Computed values

Calculations on Y2Au5Al8Si2 (Cmmm) with r²SCAN yield a width of hyperbolic range of 0.00 eV and a mean interband ε2 from 800 to 2500 nm of 40.

With r²SCAN, we obtain for AgCu2GeS4 (I-42m) a colour CIELAB (L*) of 51, a colour CIELAB (a*) of -10, a colour CIELAB (b*) of -3 and a colour CIELAB (C*) of 11.

With HSE06, we obtain for KYMo$_{2}$O$_{8}$ (P-3m1) a calculated band gap of 5.55 eV.

Calculations on YCI (C2/m) with r2SCAN+rVV10 yield an interband ε2 (3 eV) of 3.6 and an interband ε2 (5 eV) of 2.6.

Calculations on HfCo$_{5}$ (P6/mmm) with r²SCAN yield an electrons per atom (filled shells, Hf 5d) of 3.2, a band centre from the Fermi level (filled shells, Hf 5d) of -2.89 eV, an electrons per atom (filled shells, Co 3d) of 7.8 and a band centre from the Fermi level (filled shells, Co 3d) of -2.90 eV.

With r²SCAN, we obtain for Ag$_{2}$AuZn$_{4}$ (Cmmm) a states at the Fermi level of 0.25 per eV per atom.

With r²SCAN, we obtain for BaMo$_{3}$Se$_{3}$ (P6$_{3}$/m) a resistivity times mean free path along worst axis of 172 ×10⁻¹⁶ Ω m².

Calculations on Nb$_{5}$Mo$_{4}$Mn (P4/mmm) with r²SCAN (remark: metallic, and in good metals electrons carry most of the heat) yield a bulk over shear modulus of 2.81, a longitudinal sound speed of 5.56 km/s, a transverse sound speed of 2.73 km/s, a mean sound speed of 3.07 km/s, a Debye temperature of 359 K and a minimum lattice thermal conductivity of 0.95 W/(m K).

With HSE06, we obtain for Hg$_{2}$ZnO$_{3}$ (Cmc2$_{1}$) a calculated least direct gap of 0.05 eV and a calculated band gap with spin-orbit coupling of 0.00 eV.

Calculations on Ra$_{2}$LaBiO$_{6}$ (R-3) with r²SCAN yield an electrons per atom (filled shells, Bi 6p) of 1.1, a band centre from the valence band top (filled shells, Bi 6p) of -3.18 eV, an electrons per atom (filled shells, O 2p) of 5.0 and a band centre from the valence band top (filled shells, O 2p) of -1.15 eV.

With r²SCAN, we obtain for Pd$_{6}$CuAg (P4/mmm) a plasma frequency of 6.03 eV, a rms Fermi velocity of 4.39 ×10⁵ m/s, a resistivity times mean free path of 7.55 ×10⁻¹⁶ Ω m², a lowest plasma frequency of 5.93 eV, a highest plasma frequency of 6.08 eV and a resistivity times mean free path along best axis of 7.45 ×10⁻¹⁶ Ω m².

With r²SCAN, we obtain for Mg$_{16}$GaAl$_{12}$ (Cm) a mean Bader charge (Mg) of 1.39 e, a mean Bader charge (Ga) of -1.68 e and a mean Bader charge (Al) of -1.71 e.